Simulation summary

* AlB2N3 (space group Cmc21, no. 36): MACE-MPA-0+D3(BJ) (machine-learned potential) ΔE_mix vs. P63mc AlN and P63mc BN 193.0 meV/atom